CrSbS3 [Pnma], at 600 K | r2SCAN+rVV10 | heat-carrier mean free path (median): 7.6 nm | median speed of heat-carrying phonons: 2.2 km s⁻¹ | median heat-carrier lifetime: 4.0 ps